At the r2SCAN level, Li₂U₃O₇(PO₄)₂ (No. 141) (remark: without LO-TO splitting) shows a highest optical phonon frequency at Γ of 1116 cm^-1.
According to r²SCAN+rVV10, LaRhTe (No. 216) (remark: without LO-TO splitting) has a highest optical phonon frequency at Γ of 156 cm^-1.
At the r2SCAN level, CaAg₂ZrF₈ (No. 82) (remark: without LO-TO splitting) shows a highest optical phonon frequency at Γ of 534 cm^-1.
According to r2SCAN, Rh₂As (No. 225) (remark: without LO-TO splitting) has a highest optical phonon frequency at Γ of 243 cm^-1.
At the r2SCAN level, MgZr₂O₅ (No. 63) (remark: without LO-TO splitting) shows a highest optical phonon frequency at Γ of 728 cm^-1.
According to r²SCAN+U, Li₂Fe₃SnO₈ (No. 9) (remark: without LO-TO splitting) has a highest optical phonon frequency at Γ of 723 cm^-1.
At the r2SCAN level, auric fluoride (No. 167) (remark: without LO-TO splitting) shows a highest optical phonon frequency at Γ of 518 cm^-1.
At the r2SCAN level, malayaite (CaSnSiO₅) (remark: without LO-TO splitting) shows a highest optical phonon frequency at Γ of 958 cm^-1.
According to r²SCAN+rVV10, C₆H₆O₆U (No. 58) (remark: has imaginary modes; without LO-TO splitting) has a highest optical phonon frequency at Γ of 3258 cm^-1.
According to r²SCAN+rVV10, SnNTe (No. 14) (remark: has imaginary modes; without LO-TO splitting) has a highest optical phonon frequency at Γ of 2373 cm^-1.
According to r²SCAN+rVV10, CuGa₅Te₈ (No. 5) (remark: without LO-TO splitting) has a highest optical phonon frequency at Γ of 227 cm^-1.
At the r²SCAN+U level, Bi2NiO6 (Pnnm) (remark: without LO-TO splitting) shows a highest optical phonon frequency at Γ of 603 cm^-1.